Calculated properties

[r2SCAN+rVV10] KNbOCl4 (space group C2): net magnetization = 0.00 μB per atom
[r2SCAN+rVV10] Cd3GaSb3 (cadmium gallium antimonide) (space group P21/c): volume per atom = 29.4 Å³/atom
[r²SCAN] SrWO4 (space group I41/amd): K0 = 68 GPa; vs lab value: SrWO4 (I41/a): bulk modulus 64 GPa
[r2SCAN+rVV10] LiBaCl3 (space group C2221): volume per atom = 24.6 Å³/atom
[r2SCAN+rVV10] LiSbS2 (space group Cc): net magnetization = 0.00 μB per atom
[HSE] Zn2ICl (space group P3m1): theoretical smallest direct band-gap energy Eg,dir = 3.10 eV
[r2SCAN+U] Ca6Ti6GeF40 (space group P1): volume per atom = 16.2 Å³/atom
[GGA-PBE] HgPtF6 (mercury platinum fluoride) (space group R-3): calculated density = 6.87 g/cm^3, energy relative to the most stable decomposition products = -100 meV/atom, cohesive energy of the solid = 2.99 eV per atom; vs lab value: density 7.55 g/cm³ (LiSbF6 type, powder)